zircon (ZrSiO4), point defect La_Zr, total spin moment of 2 μB in the +1 charge state and 1 μB in the 0 charge state
functional: r2SCAN
remark: less sure for a partly filled level; one charge would lose its carrier to a band; depends on the cell's size; such barriers missed their lab check, and real ones can be far lower
classical barrier to hole trapping by the defect in charge state 0, from configuration-coordinate curves: 0.14 eV
ΔEb for h⁺ capture (Marcus), initial charge state 0: 0.14 eV

cubic gallium monoarsenide, nearest-neighbor H_i–V_As pair, m = 0 μB (q = 0) and 1 μB (q = -1), metastable geometry for q = 0 and -1
functional: r2SCAN
remark: one charge is never the lowest (negative U); the carrier changes its orbital on the way; such barriers missed their lab check, and real ones can be far lower
Eb,n (classical, CC diagram, q = 0 before capture): 0.10 eV

monoclinic zirconium(IV) oxide [P21/c], point defect Sb_Zr, total spin moment of 0 μB in the +1 charge state and 1 μB in the 0 charge state
functional: HSE06
remark: one charge is never the lowest (negative U); the host also self-traps holes; such barriers missed their lab check, and real ones can be far lower
classical barrier to hole trapping by the defect in charge state 0, from configuration-coordinate curves: 1.17 eV
ΔEb for h⁺ capture (Marcus), initial charge state 0: 0.77 eV

HfZrO4 [Pc], Rh on Hf's site, net spin 1 μB at charge -4 and 0 μB at charge -5, in a metastable form at charge -5
functional: HISS
remark: it has rearranged away from the named sites; one charge is never the lowest (negative U); such barriers missed their lab check, and real ones can be far lower
Eb,n (classical, CC diagram, q = -4 before capture): 0.11 eV
non-radiative electron-capture barrier by Marcus theory, starting from charge state -4: 0.11 eV

wurtzite GaN [P63mc], B on Ga's site next to Li on Ga's site, net spin 1 μB at charge +1 and 0 μB at charge 0, in a metastable form at charge 0
functional: HISS
remark: the same atoms are lower as another defect; such barriers missed their lab check, and real ones can be far lower
Eb,n (classical, CC diagram, q = +1 before capture): 0.28 eV
non-radiative electron-capture barrier by Marcus theory, starting from charge state +1: 0.10 eV
ΔEb for h⁺ capture (Marcus), initial charge state 0: 0.12 eV

rutile (titanium(IV) oxide), point defect Hg_Ti, total spin moment of 0 μB in the +2 charge state and 1 μB in the +1 charge state
functional: DD-r²SCAN
remark: one charge is never the lowest (negative U); depends on the cell's size; such barriers missed their lab check, and real ones can be far lower
Eb,n (classical, CC diagram, q = +2 before capture): 0.52 eV
non-radiative electron-capture barrier by Marcus theory, starting from charge state +2: 0.64 eV

diamond-cubic Ge [Fd-3m], As on Ge's site next to a vacancy of Ge, net spin 1 μB at charge -2 and 0 μB at charge -3
functional: DD-r²SCAN
remark: less sure for a partly filled level; depends on the cell's size; such barriers missed their lab check, and real ones can be far lower
Eb,n (classical, CC diagram, q = -2 before capture): 0.02 eV
non-radiative electron-capture barrier by Marcus theory, starting from charge state -2: 0.03 eV
ΔEb for h⁺ capture (Marcus), initial charge state -3: 1.47 eV

wurtzite zinc monoxide [P63mc], point defect Au_Zn, total spin moment of 1 μB in the 0 charge state and 0 μB in the -1 charge state
functional: r2SCAN
remark: from an extrapolated curve; such barriers missed their lab check, and real ones can be far lower
classical barrier to hole trapping by the defect in charge state -1, from configuration-coordinate curves: 0.03 eV

α-quartz SiO2 [P3221], Zr on Si's site next to a vacancy of O, net spin 1 μB at charge +1 and 0 μB at charge 0
functional: HSE06
remark: one charge is never the lowest (negative U); from an extrapolated curve; such barriers missed their lab check, and real ones can be far lower
Eb,n (classical, CC diagram, q = +1 before capture): 2.26 eV

rhombohedral perovskite lanthanum aluminium oxide, point defect Mg_Al, total spin moment of 1 μB in the 0 charge state and 0 μB in the -1 charge state
functional: HSE06
remark: from an extrapolated curve; such barriers missed their lab check, and real ones can be far lower
classical barrier to hole trapping by the defect in charge state -1, from configuration-coordinate curves: 0.09 eV
ΔEb for h⁺ capture (Marcus), initial charge state -1: 0.13 eV

4H-carborundum, nearest-neighbor C_i–P_C pair, k-type C site, M = 0 μB (q = +3), M = 1 μB (q = +2), metastable structure at q = +3
functional: HSE06
remark: it has rearranged away from the named sites; the pair isn't bound at some charges; the carrier changes its orbital on the way; one vibration describes it poorly; from an extrapolated curve; such barriers missed their lab check, and real ones can be far lower
Eb,n (classical, CC diagram, q = +3 before capture): 2.01 eV

monoclinic gallium sesquioxide, point defect Se_O, O site with 4 Ga ligands, mean bond length 2.01 Å, net spin moment 0 μB when the charge is +6 and 1 μB when it is +5
functional: HSE06
remark: it has rearranged away from the named sites; one charge is never the lowest (negative U); an unsure charge correction; the host also self-traps holes; such barriers missed their lab check, and real ones can be far lower
classical barrier to hole trapping by the defect in charge state +5, from configuration-coordinate curves: 0.12 eV

hexagonal La2O3 [P-3m1], Cu on La's site, net spin 1 μB at charge -1 and 0 μB at charge -2
functional: HISS
remark: it has rearranged away from the named sites; one vibration describes it poorly; the host also self-traps holes; such barriers missed their lab check, and real ones can be far lower
classical barrier to hole trapping by the defect in charge state -2, from configuration-coordinate curves: 0.72 eV
ΔEb for h⁺ capture (Marcus), initial charge state -2: 0.12 eV

wurtzite AlN [P63mc], W on Al's site, net spin 1 μB at charge +2 and 2 μB at charge +1
functional: HSE06
remark: from an extrapolated curve; such barriers missed their lab check, and real ones can be far lower
classical barrier to hole trapping by the defect in charge state +1, from configuration-coordinate curves: 0.73 eV

monoclinic hafnium(IV) oxide [P21/c], nearest-neighbor V_O–V_O pair, 4-fold Hf-coordinated O site (mean distance 2.20 Å) and 4-fold Hf-coordinated O site (mean distance 2.20 Å), total magnetic moment 0 μB for q = -2 and 1 μB for q = -3
functional: HSE06
remark: the spin is unsure; such barriers missed their lab check, and real ones can be far lower
Eb,n (classical, CC diagram, q = -2 before capture): 0.09 eV
non-radiative electron-capture barrier by Marcus theory, starting from charge state -2: 0.09 eV

carbon [Fd-3m], nearest-neighbor H_i–V_C pair, total spin moment of 0 μB in the +1 charge state and 1 μB in the 0 charge state
functional: HSE06
remark: may be a broken-symmetry spin state; such barriers missed their lab check, and real ones can be far lower
classical barrier to hole trapping by the defect in charge state 0, from configuration-coordinate curves: 0.60 eV
ΔEb for h⁺ capture (Marcus), initial charge state 0: 0.35 eV

indium gallium zinc oxide [P2/m], nearest-neighbor O_i–Al_Zn pair, cation-ordered structure, total magnetic moment 1 μB for q = 0 and 0 μB for q = -1
functional: HSE06
remark: one charge is never the lowest (negative U); such barriers missed their lab check, and real ones can be far lower
Eb,n (classical, CC diagram, q = 0 before capture): 0.05 eV
non-radiative electron-capture barrier by Marcus theory, starting from charge state 0: 0.02 eV
classical barrier to hole trapping by the defect in charge state -1, from configuration-coordinate curves: 0.11 eV
ΔEb for h⁺ capture (Marcus), initial charge state -1: 0.01 eV

rutile germanium(IV) oxide [P42/mnm], point defect Mn_Ge, total spin moment of 3 μB in the 0 charge state and 4 μB in the -1 charge state
functional: DD-r²SCAN
remark: such barriers missed their lab check, and real ones can be far lower
Eb,n (classical, CC diagram, q = 0 before capture): 0.17 eV
non-radiative electron-capture barrier by Marcus theory, starting from charge state 0: 0.21 eV
classical barrier to hole trapping by the defect in charge state -1, from configuration-coordinate curves: 0.70 eV
ΔEb for h⁺ capture (Marcus), initial charge state -1: 0.53 eV

bixbyite diindium trioxide [Ia-3], point defect Zn_In, In site with 6 O ligands, mean bond length 2.19 Å, net spin moment 2 μB when the charge is +1 and 1 μB when it is 0
functional: r2SCAN
remark: the same atoms are lower as another defect; the host also self-traps holes; such barriers missed their lab check, and real ones can be far lower
classical barrier to hole trapping by the defect in charge state 0, from configuration-coordinate curves: 0.08 eV

hafnon (hafnium(IV) silicate), point defect La_Hf, total spin moment of 2 μB in the +1 charge state and 1 μB in the 0 charge state
functional: DD-r²SCAN
remark: the carrier changes its orbital on the way; from an extrapolated curve; such barriers missed their lab check, and real ones can be far lower
classical barrier to hole trapping by the defect in charge state 0, from configuration-coordinate curves: 0.04 eV

zincblende aluminium arsenide, point defect H_i, total spin moment of 0 μB in the +1 charge state and 1 μB in the 0 charge state
functional: DD-r²SCAN
remark: one charge is never the lowest (negative U); one vibration describes it poorly; such barriers missed their lab check, and real ones can be far lower
classical barrier to hole trapping by the defect in charge state 0, from configuration-coordinate curves: 0.00 eV

zincblende boron nitride, point defect Mg_B, total spin moment of 1 μB in the 0 charge state and 0 μB in the -1 charge state
functional: DD-r²SCAN
remark: from an extrapolated curve; such barriers missed their lab check, and real ones can be far lower
classical barrier to hole trapping by the defect in charge state -1, from configuration-coordinate curves: 0.20 eV
ΔEb for h⁺ capture (Marcus), initial charge state -1: 0.10 eV

wurtzite BeO [P63mc], B on Be's site, net spin 1 μB at charge -2 and 0 μB at charge -3, in a metastable form at charge -2
functional: HISS
remark: one charge is never the lowest (negative U); one vibration describes it poorly; such barriers missed their lab check, and real ones can be far lower
Eb,n (classical, CC diagram, q = -2 before capture): 0.13 eV
non-radiative electron-capture barrier by Marcus theory, starting from charge state -2: 0.02 eV

c-elemental silicon, nearest-neighbor Ni_i–In_Si pair, μ_tot(q = 0) = 1 μB, μ_tot(q = -1) = 0 μB, q = 0 in a metastable atomic configuration
functional: HISS
remark: the carrier changes its orbital on the way; one vibration describes it poorly; such barriers missed their lab check, and real ones can be far lower
Eb,n (classical, CC diagram, q = 0 before capture): 0.01 eV
non-radiative electron-capture barrier by Marcus theory, starting from charge state 0: 0.00 eV
ΔEb for h⁺ capture (Marcus), initial charge state -1: 0.09 eV